Computed values

Within r2SCAN+rVV10 with HSE06 band edges, tetragonal FeF2 (110) contacted by cubic YH2 (111) (remark: this method failed a lab check: a barrier's change between two metals on one substrate) is found to have an n-type Schottky barrier of 1.47 eV and a p-type Schottky barrier of 2.24 eV.

Within HSE06 with spin–orbit coupling, the Ga0.625Al0.375As–Ga0.3125Al0.6875As heterointerface, (110) orientation, at the in-plane lattice constant of GaP0.6875Sb0.3125 is found to have an electron barrier from the first layer into the second layer of -0.052 eV, a hole barrier from the first layer into the second layer of 0.174 eV, a computed bandgap of the first layer of 1.818 eV and a computed bandgap of the second layer of 1.940 eV.